Simulation summary

## gas-phase reaction Si(NHtBu)(OMe)3 → Si(OMe)3 + NHtBu
r2SCAN-D4//PBE0-D3(BJ) results
remark: not checked against measurements
BDE_298: 424.9 kJ/mol

## the gas-phase reaction GeH3(OMe) → GeH3 + OMe
r2SCAN-D4//PBE0-D3(BJ) results
remark: not checked against measurements
BDE_298: 334.5 kJ/mol

## gas-phase reaction WCl4(NH2)2 → WCl4(NH2) + NH2
ωB97M-V//PBE0-D3(BJ) results
remark: not checked against measurements; unsure, as CCSD(T) disagrees
BDE_298: 192.2 kJ/mol
reaction free energy at 298 K and 1 bar: 139 kJ/mol
reaction free energy at 500 K and 1 bar: 102 kJ/mol
reaction free energy at 700 K and 1 bar: 66 kJ/mol

## the gas-phase reaction InCl(NMe2)2 → InCl(NMe2) + NMe2
CCSD(T)//PBE0-D3(BJ) results
remark: not checked against measurements; a structure keeps a stray imaginary mode
BDE_298: 223.2 kJ/mol

## gas-phase reaction Fe(EtCp)2 → Fe(EtCp) + EtCp
PBE0-D3(BJ) results
remark: not checked against measurements; a ground state's spin is unsure
BDE_298: 381.3 kJ/mol
ΔS of reaction at T = 298 K and p = 1 bar: 247 J/(mol K)

## gas-phase reaction GeMe3(Me-amd) → GeMe3 + Me-amd, Me-amd: N,N'-dimethylacetamidinato
r2SCAN-D4//PBE0-D3(BJ) results
remark: not checked against measurements
BDE_298: 300.1 kJ/mol

## gas-phase reaction Ga(GeH3)Cl2 → GaCl2 + GeH3
CCSD(T)//PBE0-D3(BJ) results
remark: not checked against measurements
BDE_298: 283.6 kJ/mol

## gas-phase reaction Hf(CF3)(OMe)3 → Hf(OMe)3 + CF3
CCSD(T)//PBE0-D3(BJ) results
remark: not checked against measurements
BDE_298: 334.3 kJ/mol